DFT results

Calculations on Ru₄Zn₂GaGe (P4/mmm) with AM05 yield a density of states within about 0.4 eV of the Fermi energy of 1.003 states/eV per atom.
With HSEsol, we obtain for a neutral C vacancy (site 5 of 5) in Ti2Zr2MoC5 (R3m) (40-atom cell) (remark: doubtful: the average over energy may be far from the value at the Fermi level itself, and can even change the other way) a density of states within about 0.4 eV of the Fermi energy of 0.192 states/eV per atom.
With HSE06, we obtain for ZrFe5Ga7 (Cm) a density of states within about 0.4 eV of the Fermi energy of 0.300 states/eV per atom, a spin polarisation near the Fermi level of -22.28 % and a maximum spin magnetic moment on a single atom of 2.981 μB.
Calculations on Zn₂SnPbAs₂Sb₂ (C2) with LDA yield a density of states within about 0.4 eV of the Fermi energy of 0.128 states/eV per atom and a ΔH_mix relative to ZnSnAsSb (I212121) and ZnPbAsSb (I212121) of 0.514 meV atom⁻¹.
With r2SCAN, we obtain for YbCu₂ (P6₃/mmc) (remark: doubtful: the average over energy may be far from the value at the Fermi level itself, and can even change the other way) a density of states within about 0.4 eV of the Fermi energy of 2.748 states/eV per atom.
With PBEsol, we obtain for Mn(Co) (site 1 of 2) in Co₂Si (dicobalt silicide) (Pnma) (1 in 16) a density of states within about 0.4 eV of the Fermi energy of 0.928 states/eV per atom, a spin polarisation near the Fermi level of -2.31 %, a total spin moment ms of the cell of 6.009 μB and a maximum spin magnetic moment on a single atom of 2.414 μB.
Calculations on hcp elemental silver with GAM yield a density of states within about 0.4 eV of the Fermi energy of 0.272 states/eV per atom.
With r2SCAN, we obtain for Al substituting for Ge in Mg2Rh5B2Ge (P4/mbm) (1 in 4) a density of states within about 0.4 eV of the Fermi energy of 0.220 states/eV per atom.
Calculations on Pt(Sn) in full-Heusler MnCo₂Sn (1 in 8) with AM05 yield a density of states within about 0.4 eV of the Fermi energy of 0.643 states/eV per atom, a spin polarisation near the Fermi level of 8.65 %, a total spin moment ms of the cell of 42.24 μB and a maximum spin magnetic moment on a single atom of 3.194 μB.
With HSE12, we obtain for a neutral Zn vacancy in Sc3Cu2Zn3 (P-62m) (24-atom cell) a density of states within about 0.4 eV of the Fermi energy of 0.517 states/eV per atom.
Calculations on Hᵢ⁰ in TaW₇ (P4̄m2) (32-atom cell) with AM05 yield a density of states within about 0.4 eV of the Fermi energy of 0.468 states/eV per atom.
With PBEsol, we obtain for Ca₂Ag₅Zn₂ (P4/mmm) a density of states within about 0.4 eV of the Fermi energy of 0.384 states/eV per atom.